- Pd4Pt2Y2B (space group I4/mmm): r²SCAN-L (remark: doubtful: it includes the strain energy of another functional's geometry) formation energy per atom -0.89 eV atom⁻¹